DFT results

Crystal, Space group, Case, Functional, Remark, Result
tetragonal Ni4ZrAs2, P4_2/mnm, -, DFT (PBEsol), -, electronic DOS in a window of about ±0.4 eV centered on the Fermi energy 0.721 states/eV per atom
orthorhombic Pt2MoSi3, Pmc2_1, -, vdW-DF-cx, -, electronic DOS in a window of about ±0.4 eV centered on the Fermi energy 0.216 states/eV per atom
monoclinic Ti4HfC2N3, Cm, "neutral Ti monovacancy (site 1 of 4), 30-atom cell", DFT (PBE), -, electronic DOS in a window of about ±0.4 eV centered on the Fermi energy 0.257 states/eV per atom
hexagonal In6Au4K, P-6m2, "substitutional Cd on the In site (4-fold site), 8.33% Cd", r2SCAN meta-GGA, -, electronic DOS in a window of about ±0.4 eV centered on the Fermi energy 0.343 states/eV per atom
monoclinic Zr2Hf3N5, C2/m, -, DFT (PBEsol), -, electronic DOS in a window of about ±0.4 eV centered on the Fermi energy 0.315 states/eV per atom
orthorhombic TaZrBa2O6, Cmmm, "substitutional Na on the Ba site, 1 in 6", DFT (PBEsol), -, electronic DOS in a window of about ±0.4 eV centered on the Fermi energy 0.156 states/eV per atom
monoclinic WNbGeSi3, Pm, "neutral Nb monovacancy (next to 2 Ge and 8 Si), 24-atom cell", r²SCAN+SOC, -, electronic DOS in a window of about ±0.4 eV centered on the Fermi energy 0.311 states/eV per atom
orthorhombic CoRu5NbTa, Immm, "substitutional vanadium on the Nb site, 1 in 4", r2SCAN meta-GGA, -, electronic DOS in a window of about ±0.4 eV centered on the Fermi energy 1.060 states/eV per atom
Ti2SiGe, P21/m, "Hf substituting for Ti (site 1 of 4), 1 in 16", r2SCAN meta-GGA, -, electronic DOS in a window of about ±0.4 eV centered on the Fermi energy 0.411 states/eV per atom
rhombohedral CoMgO2, R-3m, "substitutional Bi on the Co site, 25% Bi", rSCAN, -, electronic DOS in a window of about ±0.4 eV centered on the Fermi energy 0.289 states/eV per atom; spin polarization around the Fermi energy -100 %; total magnetization of the cell 8 μB; max. atomic spin moment ms 2.450 μB
CsCl-type GaNi, -, -, r2SCAN meta-GGA, -, electronic DOS in a window of about ±0.4 eV centered on the Fermi energy 0.431 states/eV per atom
hexagonal Cd3Sc, P6_3/mmc, "substitutional Lu on the Sc site, 1 in 6", DFT (PBEsol), -, electronic DOS in a window of about ±0.4 eV centered on the Fermi energy 0.558 states/eV per atom
orthorhombic Mo2WTaSi8, Cmm2, -, revPBE, -, electronic DOS in a window of about ±0.4 eV centered on the Fermi energy 0.232 states/eV per atom
triclinic Ti5WC6, P-1, "substitutional B on the C site (next to 4 Ti and 2 W), 1 in 18", DFT-LDA, -, electronic DOS in a window of about ±0.4 eV centered on the Fermi energy 0.272 states/eV per atom
tetragonal FeCuBaYO5, P4mm, -, r2SCAN meta-GGA, doubtful, electronic DOS in a window of about ±0.4 eV centered on the Fermi energy 0.138 states/eV per atom; spin polarization around the Fermi energy 9.51 %
cubic PtBaP, P2_13, -, r2SCAN meta-GGA, -, electronic DOS in a window of about ±0.4 eV centered on the Fermi energy 0.381 states/eV per atom